compound & system & theory & remark & result \\
\hline
GaN (P63mc) with In on 6.25% of the Ga sites (2.7×10²¹ cm⁻³) & periodic array of neutral dopants, at the undoped r2SCAN lattice, no spin-orbit coupling & HSE06 on r²SCAN geometries & not checked against measurements & zone-folding-corrected conduction-band group velocity relative to the undoped band's, at the Fermi level that one electron per dopant would give 0.98; spectral weight of the unfolded conduction band at the level corresponding to one electron per dopant 96 %; In character of the CB (at E$_F$ for 1 e⁻ per dopant) 5.8 %; CB weight on replaced host atom (undoped, at E$_F$ for n = N$_{dopant}$) 2.1 % \\
Si$_3$Ge:Tl (P-4m2, 4.17% of Si sites, [Tl] = 1.5×10²¹ cm⁻³) & ordered alloy, periodic neutral dopants, site beside 2 Si and 2 Ge, undoped r2SCAN lattice, site symmetry mm2, no SOC & TASK on r²SCAN geometries & not checked against measurements; another form is close in energy, and other methods may prefer it; the band is ill-defined at some k-points; the mass is rough, as the band is strongly mixed & folding-corrected band slope dE/dk at the Fermi surface relative to the undoped band's 0.97 \\
Mg-substituted 4H-SiC (P63mc, dopant concentration 7.6×10²⁰ cm⁻³, 1.56% of Si positions) & neutral dopant in a periodic supercell, quasi-cubic site with 4 C neighbors, undoped r2SCAN lattice parameters, 3m site symmetry, without SOC & r2SCAN & not checked against measurements; another form is close in energy, and other methods may prefer it & normalised unfolded VB group velocity vs. the undoped VB, at the one-hole-per-dopant Fermi level 0.90; spectral weight remaining in the unfolded VB where the Fermi level would lie for one hole per dopant 74 %; Mg-projected weight of the valence band at the energy reached by one hole per dopant 0.8 %; undoped-host share of the valence band on the replaced atom at the Fermi level for one hole per dopant 0.4 % \\
BP (space group F-43m) doped with C to 1.3×10²¹ cm⁻³ (3.12% substitution of P) & neutral dopants arranged periodically, fixed undoped r2SCAN cell, without spin-orbit interaction & r2SCAN & not checked against measurements & folding-corrected band slope dE/dk at the Fermi surface relative to the undoped band's 0.99; fraction of spectral weight remaining in the unfolded band at the Fermi surface (FS) 98 %; proportion of the band's wavefunction weight on C sites at E = E$_F$ 2.4 %; percentage contribution of the replaced atom to the undoped band at the Fermi level 1.8 % \\